| crystal | symmetry | method | theoretical VBM–CBM gap [eV] |
|---|---|---|---|
| MnRu2Sn | R-3m | PBEsol+DMFT | 0.00 |